Calculated properties

Task: estimate the HSE12 result for Sc3RhGa3Si2 (10-10) in P-62m (t_film = 22.6 Å) (remark: doubtful: it includes the strain energy of another functional's geometry).
Answer: surface energy 1.43 J/m2

Task: estimate the r2SCAN+rVV10+SOC result for ordered PbSe0.5Te0.5 (100) in Pmmn (t_film = 17.7 Å) (remark: doubtful: it includes the strain energy of another functional's geometry).
Answer: surface energy 0.37 J/m2

Q: What does rev-vdW-DF2 give for ordered CdS0.4Se0.6 (11-20) in R3m (t_film = 6.3 Å) (remark: doubtful: it includes the strain energy of another functional's geometry)?
A: The surface energy is 0.47 J/m2.

Q: What does r2SCAN give for the (11-20) surface of BeZn3Se4 in R3m (7.8 Å film)?
A: The surface energy is 0.39 J/m2.

Q: What does HSE06 give for the (010) surface of MgNiIn in Pnma (8.6 Å film) (remark: doubtful: it includes the strain energy of another functional's geometry)?
A: The surface energy is 1.01 J/m2.

Q: What does r2SCAN+rVV10 give for Sc2RhGa3 (10-10) in P63/mmc (t_film = 4.5 Å)?
A: The surface energy is 1.55 J/m2.

Q: What does SCAN give for Pb2SnS3 (100) in Imm2 (t_film = 8.3 Å) (remark: doubtful: it includes the strain energy of another functional's geometry)?
A: The surface energy is 0.27 J/m2.

Task: estimate the SevenNet-l3i5 (machine-learned potential) result for lacunar spinel Ti4GaS8 (001) (t_film = 4.9 Å).
Answer: surface energy 0.23 J/m2